DFT results

NaF (P6_3/mmc, #194); r2SCAN meta-GGA; net magnetic moment μ 0.00 μ_B/atom
ThRu (Pm-3m, #221); r2SCAN+rVV10; net magnetic moment μ 0.00 μ_B/atom
Tl2SiP2 (Ibam, #72); r2SCAN+rVV10; net magnetic moment μ 0.00 μ_B/atom
KTa2AsS2 (P6_3/mmc, #194); r2SCAN+rVV10; net magnetic moment μ 0.00 μ_B/atom
CsAu4InS4 (P4_2/nmc, #137); r2SCAN+rVV10; net magnetic moment μ 0.00 μ_B/atom
ThZrTe6 (Pm, #6); r2SCAN+rVV10; net magnetic moment μ 0.00 μ_B/atom
RbTlF2 (P4/nmm, #129); r2SCAN+rVV10; net magnetic moment μ 0.00 μ_B/atom
CsZnF3 (P63/mmc); r2SCAN meta-GGA; net magnetic moment μ 0.00 μ_B/atom
high-pressure hexagonal Li2CO3; r2SCAN meta-GGA; net magnetic moment μ 0.00 μ_B/atom
CeRh3B2 (P6/mmm, #191); DFT (PBE); net magnetic moment μ 0.11 μ_B/atom; vs experiment: saturation moment per atom = 0.0633 μB (approximate value)
LiAsClF5 (P1); r2SCAN+rVV10; net magnetic moment μ 0.00 μ_B/atom
antiperovskite Tb3SnC; r2SCAN meta-GGA (remark: 4f moments left out); net magnetic moment μ 0.00 μ_B/atom